Computed values

formula  system  theory  remark  core-level F 1s binding-energy shift (relative to F bonded to S in gaseous SF6) [eV]
bare (001) surface of monoclinic HfO2  F atom (bonded to S; one of 5 alike) of intact adsorbed SF6, surface coverage 0.95 nm⁻²  HSE06 ΔSCF on r2SCAN+rVV10 geometries  not checked against measurements; the surface is metastable, as it has a lower form; less sure, as electrons probably drifted into a level that the hole pulls down  -0.25